Calculated properties

## α-cristobalite SiO2(101) with 4.9 single silanols per nm², band of the O-H stretch of OH bonded to Zr (the 3rd highest in wavenumber of 3 such; one mode per cell) at the reacting site before the step Zr-O-H* + Hf(NMe2)4 → Zr-O-Hf(NMe2)3* + HNMe2 (earlier: ZrCl4 binds at O-H and loses Cl as HCl, then H2O replaces the grafted group's Cl with OH, releasing HCl (three times)), 1.6 nm² cell
GGA-PBEsol results
remark: such values missed their lab check in r2SCAN+rVV10
harmonic normal-mode frequency: 3705 cm⁻¹

## uncovered (0001) face of ruthenium, band of the C-O stretch of CO bonded to W (the higher in wavenumber of 2 such; one mode per cell) at the reacting site after the step W(CO)6 → W(CO)5* + CO*, cell covering 1.0 square nanometres
GGA-PBEsol results
remark: such values missed their lab check in r2SCAN+rVV10; the product may have lower forms
harmonic normal-mode frequency: 2068 cm⁻¹

## B1 MgO, F substitutional on O next to a B substitutional on Mg, charge 0, Cs symmetry, local vibrational mode: the highest of 2
PBEsol at r²SCAN's lattice results
remark: its lab check passed, but had no case like this
mode frequency (harmonic): 929 cm⁻¹

## β-Si3N4(0001) functionalized with NH2 at 6.0/nm² and NH at 6.0/nm², band of the antisymmetric Si-N stretch of NH bonded to two Si (one mode per cell) at the reacting site before the step Mo(CO)6 → Mo(CO)5* + CO, cell covering 1.5 square nanometres
r²SCAN+rVV10 results
remark: such values missed their lab check in r2SCAN+rVV10; less sure, as it couples to atoms that were held
harmonic normal-mode frequency: 949 cm⁻¹

## a-InGaZnO4 with 6.9 surface OH sites per nm², band of the symmetric Sn-C stretch of CH3 bonded to Sn (one mode per cell) at the reacting site after the step O-SnMe3* + H2O → O-SnMe2(OH)* + CH4 (earlier: SnMe4 binds at O-H and loses Me as CH4), cell covering 1.2 square nanometres
rev-vdW-DF2 results
remark: such values missed their lab check in r2SCAN+rVV10; one small patch, and a learned potential made the glass; the product may have lower forms
harmonic normal-mode frequency: 490 cm⁻¹

## hydroxylated (-111) face of monoclinic-phase HfO2 with singly coordinated OH at 2.3 nm⁻² and bridging OH at 2.3 nm⁻², band of the bend of OH bonded to two Hf (the highest in wavenumber of 4 such; one mode per cell) at the reacting site after the step O-H* + Si(nPr)Cl3 → O-Si(nPr)Cl2* + HCl, cell covering 1.3 square nanometres
rev-vdW-DF2 results
remark: such values missed their lab check in r2SCAN+rVV10; the product may have lower forms
harmonic normal-mode frequency: 1029 cm⁻¹

## pristine Si(001)(2×1), band of the antisymmetric stretch of H bonded to Ge and Si (one mode per cell) at the reacting site after the step Ge2H6(g) → Ge2H5* + H* (at the two atoms of one dimer (bare Si and bare Ge)), cell covering 2.4 square nanometres
rev-vdW-DF2 results
remark: the product may have lower forms
harmonic normal-mode frequency: 1597 cm⁻¹

## bare Ir(111), band of the symmetric C-H stretch of CH3 bonded to Pt (3 modes per cell) at the reacting site after the step Pt(MeCp)Me3 → C9H15Pt* + H* (Pt(MeCp)Me3 dissociates at a C-H bond of the ring's methyl), 1.0 nm² cell
rev-vdW-DF2 results
remark: such values missed their lab check in r2SCAN+rVV10; the product may have lower forms
intensity-weighted harmonic frequency ΣI_iω_i/ΣI_i: 2936 cm⁻¹